First-principles data

We ran HSE06 on valence-band holes in CsDyS₂ (space group No. 194) and found that its highest power factor over relaxation time (300 K) is 13 ×10¹⁰ W/(m K² s), its highest power factor over relaxation time (600 K) is 26 ×10¹⁰ W/(m K² s) and its highest power factor over relaxation time (900 K) is 43 ×10¹⁰ W/(m K² s).
When valence-band holes in breyite (monocalcium silicate) (space group No. 2) is calculated with r2SCAN + spin-orbit coupling, the highest power factor over relaxation time (300 K) is 14 ×10¹⁰ W/(m K² s), the highest power factor over relaxation time (600 K) is 14 ×10¹⁰ W/(m K² s) and the highest power factor over relaxation time (900 K) is 13 ×10¹⁰ W/(m K² s).
When PbC₄NH₅S₂ (space group No. 2) is calculated with r2SCAN+rVV10, the isochoric specific heat at 298 K is 0.444 J/(g K).
When CuZrF₆·4H₂O (space group No. 14) is calculated with r2SCAN+rVV10, the vibrational free energy (50 K) is 161 meV/atom, the vibrational free energy (100 K) is 159 meV/atom, the vibrational free energy (200 K) is 149 meV/atom, the vibrational free energy (298 K) is 134 meV/atom, the vibrational free energy (600 K) is 58 meV/atom and the vibrational free energy (1000 K) is -87 meV/atom.
When Ag₂F₁₂OZr₃ (space group No. 166) is calculated with HSE06, the electronic permittivity is 2.75, the refractive index is 1.66, the birefringence is 0.002, the reflectance below the gap is 0.061 and the electronic polarisability is 20.0 Å³ per formula unit.
When AuBaSbSr (space group No. 216) is calculated with r2SCAN+rVV10 and r2SCAN (remark: signs depend on the cell's orientation), the piezoelectric strain coefficient (d14) is 5.4 pC/N.
We ran r2SCAN+rVV10 on 6H-cadmium diiodide (space group No. 164) (300 K) and found that its lattice thermal conductivity is 0.97 W/(m K), its isotopically pure lattice thermal conductivity is 0.97 W/(m K), its lattice thermal conductivity in 100 nm grains is 0.81 W/(m K), its lattice thermal diffusivity is 0.85 mm²/s, its isochoric heat capacity is 1.14 MJ/(m³ K) and its heat capacity weighted anharmonic linewidth percent of frequency is 6.4.
We ran r2SCAN+rVV10 on dialuminum triselenide (space group No. 156) (300 K) and found that its cubic forces at classical thermal displacements percent of harmonic is 17, its four phonon percent of heat carrying phonons scattering is 6 and its tunnelling percent of conductivity is 1.
When Ba₃InS₆Y (space group No. 167) is calculated with r2SCAN+rVV10, the rms displacement at 298 K (S, c) is 0.092 Å and the rms displacement at 298 K (S, perpendicular to c) is 0.100 Å.
When valence-band holes in CuGaI₄ (space group No. 82) is calculated with HSE06 + spin-orbit coupling, the Seebeck coefficient at 300 K (doping 1e+18 per cm³) is 530 μV/K, the Seebeck coefficient at 300 K (doping 1e+19 per cm³) is 337 μV/K, the Seebeck coefficient at 300 K (doping 1e+20 per cm³) is 168 μV/K and the Seebeck coefficient at 300 K (doping 1e+21 per cm³) is 51 μV/K.
When AsCrMn (space group No. 129) is calculated with r2SCAN (remark: may be too low, without LO-TO splitting), the highest phonon frequency is 271 cm-1.
When HfGe(BO3)2 (space group R-3) is calculated with r2SCAN, the nearest neighbours (B–O) is 1.38 Å, the nearest neighbours (Hf–O) is 2.08 Å and the nearest neighbours (Ge–O) is 2.38 Å.
When Ba₂O₄Ta (space group No. 139) is calculated with r2SCAN, the phonon energy below which half of the resistivity at 77 K lies is 13 meV.
We ran r2SCAN on SrNbAsO6 (space group P312) and found that its largest shear thickness coupling k2 is 1.0 %, its largest clamped film e31f is 0.44 C/m² and its largest harvesting figure is 1.3 GPa.
We ran r2SCAN+U on magnesiochromite (magnesium chromite) (300 K) and found that its median free path (heat carriers) is 250 nm, its median speed (heat carriers) is 4.4 km/s and its median lifetime (heat carriers) is 42 ps.
When HfN₃P (space group No. 15) (300 K) is calculated with r2SCAN, the cubic forces at classical thermal displacements percent of harmonic is 12, the four phonon percent of heat carrying phonons scattering is 9 and the tunnelling percent of conductivity is 5.